| Compound | Symmetry | Theory | Bulk modulus [GPa] | measured |
|---|---|---|---|---|
| cubic Zr8CN | Fm-3m, #225 | SevenNet-l3i5 (machine-learned potential) | 119 | - |
| TiNiSi | F-43m | DFT (PBEsol) | 170 | - |
| cubic Ti3SnC | Pm-3m, #221 | PET-OMAD-S (machine-learned potential) | 149 | - |
| tetragonal Zr2Ge | I4/mcm, #140 | HSE06 hybrid DFT | 130 | - |
| rhombohedral In3Al4As7 | R3m, #160 | PET-OMAD-S (machine-learned potential) | 61 | - |
| tetragonal WRu2Pt | P4/mmm, #123 | SevenNet-0 (machine-learned potential) | 326 | - |
| wurtzite BeO | P63mc, #186 | r2SCAN meta-GGA | 221 | bulk modulus = 220.1 GPa (wurtzite) |
| trigonal LiInAs | P-3m1, #164 | PET-OMat-S (machine-learned potential) | 38 | - |
| In3BiTe4 | I4/mmm | DFT (PBEsol) | 45 | - |
| rhombohedral Y2Zr3Zn2 | R3m, #160 | DFT (PBEsol) | 79 | - |
| rhombohedral SrCa3Mg6Ga2 | R3m, #160 | DFT (PBEsol) | 34 | - |
| Ru3CuAl2 | P4/mmm | DFT (PBEsol) | 227 | - |
| InAlO3 | R3m | SevenNet-0+D3(BJ) (machine-learned potential) | 187 | - |
| ScPd2Cu | P4/mmm | DFT (PBEsol) | 157 | - |
| tetragonal AgTl3As2Se2 | P-4m2, #115 | DFT (PBEsol) | 47 | - |
| monoclinic Zn3In3As2PTe3 | Cm, #8 | MACE-MPA-0+D3(BJ) (machine-learned potential) | 58 | - |
| tetragonal HfGeS4 | I41/a, #88 | DFT (PBEsol) | 102 | - |
| orthorhombic NaSnH | Ama2, #40 | DFT (PBEsol) | 21 | - |
| MgBePN3 | Cm | DFT (PBEsol) | 176 | - |
| monoclinic Sc3In2N5 | C2/m, #12 | DFT (PBEsol) | 198 | - |
| hexagonal BaZrAs2 | P63/mmc, #194 | PET-OMat-S (machine-learned potential) | 62 | - |
| orthorhombic Rb4Au4SeS3 | Imm2, #44 | PET-OMAD-S (machine-learned potential) | 15 | - |
| monoclinic Ba2Nb2O7 | C2/m, #12 | PET-OMAD-S (machine-learned potential) | 51 | - |
| Sr2Zn2GeSn | P-6m2 | MACE-MPA-0 (machine-learned potential) | 44 | - |